DFT results

Task: estimate the BEEF-vdW result for Ca1 Pd2 Sb1 (R3̄m) (on the lattice of SrPd2Sb).
Answer: density of states within about 0.2 eV of the Fermi energy 0.473 states/eV per atom and Fermi-surface average of vF 5.787 10⁵ m/s